Computed values

Formula; Symmetry; System; Theory; Remark; Result
Na5H4F; R-3m; +0.5% biaxial strain in the (0001) plane; vdW-DF; -; "hole effective mass (harmonic mean over directions) 2.507 m_0; E_strained − E_unstrained 0.144 meV per atom; average in-plane stress (σ_xx + σ_yy)/2 (tensile > 0) 0.322 GPa"
GeNS3; R-3; on the lattice of SnNS3; r²SCAN+rVV10; -; "avg. NN distance r_NN 1.885 angstrom; average distance from the Ge site to its 6 nearest neighbors 2.689 angstrom"
MgGa2O4 (magnesium gallium oxide); Pnma; +2.25% shear strain between [100] and [010]; r2SCAN; -; average electron effective mass 0.28 m_0
O6 Pb2 Ru1 Ta1; P4/mmm; -2% biaxial strain in the (110) plane; r2SCAN; -; net spin moment 0.1 μ_B/atom
As2 Pt4 Sb2 Zr3; I-42m; -; MACE-MPA-0 (machine-learned potential); without LO-TO splitting; highest phonon wavenumber at q = 0 (without LO–TO splitting) 211 cm^-1
Ag1 O2 Tl1; R-3m; -; r2SCAN; -; "average DOS within approximately ±0.2 eV of the Fermi level 0.225 states/eV per atom; average v_F 2.112 10⁵ m/s"
O8 Sb1 Ti3 Zn2; R-3m; -; PET-OMat-S (machine-learned potential); without LO-TO splitting; highest phonon wavenumber at q = 0 (without LO–TO splitting) 562 cm^-1
Br6 Cs2 Pd1 Zn1; I4/mmm; -; PET-MAD-S 1.6 (machine-learned potential); -; V/N 32 Å^3/atom
Al3 B1 Ga1 O8; Cm; -; r2SCAN; -; V/N 10 Å^3/atom
F5 Ge1 Sb1; P1; -; r²SCAN+rVV10; doubtful: it includes the strain energy of another functional's geometry; formation energy per atom -2.4 eV per atom
B5 Bi2 P1 Sb2; I-4m2; -; PBEsol; -; average DOS within approximately ±0.2 eV of the Fermi level 0.043 states/eV per atom
C26H18N4Ni; Cmc21; at 3 GPa; rVV10; doubtful; average electron effective mass 2.15 m_0